Simulation summary

- H-terminated Si(100)-(2×1) (one H per dimer atom), one impact of a neutral 25 eV Ne atom, incident along the normal, on a line that passes 1.92 Å from Si 1.2 Å below the top and 0.14 Å from Si 2.5 Å below the top, slab at 0 K: r²SCAN molecular dynamics (remark: the slab is thin for this impact; one trajectory, not a mean) greatest depth of the Ne (below the host's highest atom, negative above it) 1.50 Å
- monoclinic HfO2 in P21/c, Sn on Hf's site next to interstitial O, charge -1, spin 1/2, about C1 symmetry, nucleus: O with 1 O at 2.04 Å and 3 Hf at 2.08 to 2.20 Å, 2.04 Å from the atom with the most spin: DD-PBE0 on HSE06 geometries (remark: this charge is never the stable one) isotropic ¹⁷O hyperfine coupling a -50.4 MHz, axial ¹⁷O hyperfine coupling b (A∥ = a + 2b) -63.7 MHz, quadrupole coupling eQVzz/h of ¹⁷O -4.02 MHz, net spin on the atom (in its Voronoi cell) 0.376 electrons
- ordered AlSb$_{0.75}$As$_{0.25}$ in #215, Ni$_\text{Al}$ defect, an ordered alloy: r²SCAN+rVV10 Bader charge of the Ni atom (defect charge -1) 0.19 e
- trimolybdenum silicide (Mo$_3$Si) in #223, solute Fe atoms, rich limits set by the pure elements or spontaneous vacancies, ignoring other compounds: optB86b-vdW on r²SCAN geometries (remark: the same calculation in r2SCAN missed its lab check; this route is in doubt) equilibrium activation energy of diffusion by Mo vacancies, from its most stable site (Mo-rich) 4.71 eV, equilibrium activation energy of diffusion by Mo vacancies, from its most stable site (Si-rich) 3.75 eV
- (101) surface of α-cristobalite SiO$_2$ with 4.9 Q³ silanols per nm², reaction O-SnBr3* + NH3 → O-SnBr2(NH2)* + HBr (co-reactant's ligand exchange; following O-H* + SnBr4 → O-SnBr3* + HBr; the grafted Sn is bonded to one O of the surface), 1.63 nm² cell: transition-state theory on rev-vdW-DF2//r²SCAN+rVV10 (remark: r2SCAN+rVV10 missed its lab check on barriers; the products lie above the transition state) log10 of the rate constant of crossing the barrier in s⁻¹ (from the adsorbed state, 400 °C) 3.7
- gas-phase dissociative electron attachment e⁻ + SbCl2(OSiMe3) → SbCl(OSiMe3) + Cl⁻: r²SCAN-D4//ωB97X-D3(BJ) (remark: not checked against measurements) thermochemical threshold energy at 0 K -0.02 eV
- the gas-phase dissociation Ni(CO)2(NCMe) → Ni(CO)2 + MeCN, NCMe: acetonitrile: r²SCAN-D4//ωB97X-D3(BJ) (remark: not checked against measurements) bond dissociation energy at 0 K 1.29 eV
- α-gallium mononitride, Sc$_\text{Ga}$–V$_\text{Ga}$ pair, charge -3: r2SCAN meta-GGA (remark: such values missed their lab check, which had only other elements) initial-state Ga 2p binding-energy shift from the perfect crystal (mean over 2 atoms 2.8 Å from the defect's centre) -1.37 eV, initial-state Ga 2p binding-energy shift from the perfect crystal (mean over 2 atoms 3.5 Å from the defect's centre) -1.38 eV, initial-state Ga 2p binding-energy shift from the perfect crystal (one atom 3.8 Å from the defect's centre) -1.24 eV, initial-state Ga 2p binding-energy shift from the perfect crystal (one atom 4.1 Å from the defect's centre) -1.36 eV, initial-state Ga 2p binding-energy shift from the perfect crystal (mean over 2 atoms 4.4 Å from the defect's centre) -1.35 eV